{"formula": "BiSbTe3", "sg": "#11", "case": "isolated sheet, 1L nanosheet", "xc": "r²SCAN", "electron affinity [eV]": 4.16}